According to r2SCAN+rVV10, initially bare tetragonal SrTiO3(001), SrO-ended, after replacing 7.4 O per nm² by S (1.21 nm² cell) (remark: a rebuilt layer, which a real surface needn't reach; from a provisional projection) has a baseline mean ICOHP per surviving Sr–O back bond, prior to modification, surface Sr that goes on to bond 4 added S of -0.56 eV and a mean ICOHP per intact Sr–O back bond in the modified surface, surface Sr carrying 4 added S of -0.44 eV.